Simulation summary

a C dangling bond (backed by three Si) near the interface of SiO2 on the polar faces of 4H-SiC (model 3), 0.9 Å into the 4H-SiC from interface 2, the C face, (000-1), of 4H-SiC against SiO2 by TASK (remark: one site in one model; one charge is only metastable; the same calculation in HSE06 failed its lab check) -> (+1/0) charge transition level above the VBM of 4H-SiC -0.36 eV